Q: What does rSCAN give for InAl2NP2 [P3m1] (at 16 GPa)?
A: The theoretical E_g is 0.73 eV.

Q: What does optB88-vdW give for V4S5Te3 [P3m1]?
A: The N(E) within ~0.4 eV of E_F is 0.827 states/eV per atom, the spin polarization near the Fermi level is 44.44 % and the maximum spin magnetic moment on a single atom is 1.172 μB.

Q: What does DFT (r2SCAN) give for monoclinic In2AlGaAs2Sb2 [Pm, No. 6] (ε_biax = +1.5% in the (001) plane)?
A: The longest In bond length in the first coordination shell is 2.810 Å and the ε_zz (z normal to the (001) plane) is -0.853 %.

Q: What does rev-vdW-DF2 give for r-BN (+3% [11-20] uniaxial strain, lateral dimensions fixed)?
A: The strain energy E_s is 20.73 meV per atom and the tension-positive uniaxial stress is 24.66 GPa.

Task: estimate the HSE06+BSE result for hexagonal LuCuO2 [P63/mmc, No. 194] (ε_biax = -1.5% in the (10-10) plane) (remark: doubtful).
Answer: binding energy E_b of the lowest-energy direct exciton 0.840 eV and refractive index n at 589 nm with electron-hole interaction 2.414

Q: What does DFT (PBEsol) give for MgAu2Sn [Fm-3m]?
A: The lowest ω_opt(Γ) (< 0 if imaginary) is 61.93 cm⁻¹.

Q: What does optB88-vdW give for tetragonal LaNb2Al4 [I4/mmm, No. 139]?
A: The mean atomic volume is 19.6 A^3/atom.

Task: estimate the DFT (r2SCAN) result for Ta10MoW [C2/m] (-1.5% biaxial strain in the (001) plane).
Answer: mean atomic volume 17.4 A^3/atom

Q: What does optB86b-vdW give for orthorhombic LaIBr2 [Cmc21, No. 36]?
A: The mean atomic volume is 34.0 A^3/atom.

Task: estimate the DFT (PBEsol) result for hexagonal Nb3Co2In3 [P-62m, No. 189].
Answer: lowest ω_opt(Γ) (< 0 if imaginary) 94.75 cm⁻¹

Task: estimate the SevenNet-0 (machine-learned potential) result for orthorhombic LuNbO4 [Pban, No. 50].
Answer: mean atomic volume 11.9 A^3/atom

Q: What does PET-OMAD-S (machine-learned potential) give for monoclinic Sn5Si7 [Cm, No. 8]?
A: The θ_D from elastic constants is 252.5 K.

Q: What does DFT (PBEsol) give for tetragonal TiNiCu2 [P4/nmm, No. 129]?
A: The stiffness matrix element C33 is 290.4 GPa, the stiffness matrix element C44 is 79.35 GPa and the isotropic Poisson ratio (VRH) is 0.374.

Q: What does Stillinger-Weber (force field) give for Hg3S2Te [R3m] (remark: without LO-TO splitting)?
A: The maximum zone-center phonon frequency (no LO-TO splitting) is 338 cm⁻¹.

Task: estimate the DFT (r2SCAN) result for MgSb2O6 [C2/m] (remark: without LO-TO splitting).
Answer: maximum zone-center phonon frequency (no LO-TO splitting) 811 cm⁻¹

Q: What does hybrid DFT (HSE06) give for rhombohedral CdGa4P4Se [R3m, No. 160]?
A: The theoretical E_g is 2.11 eV.